First-principles data

Task: estimate the r2SCAN+rVV10 result for a vacuum-separated ZrO2 (010) slab containing 6 cation planes and constructed from the non-centrosymmetric orthorhombic structure (space group Pca2_1) (polar axis along c, 2×1 supercell, clean surfaces, 2 Y substituting for Zr in the outermost cation layer, 1 O vacancy, both per 54 Å² supercell) (remark: not checked against measurements).
Answer: average effective coordination number of Y 5.0, average Y bond length 2.195 Å, average Bader charge of Y 2.18 e, nearest-neighbor Y–Y distance 3.56 Å, d_min(Y–V_O) 2.13 Å and mean Δ(bond vector) far from dopants 0.02 Å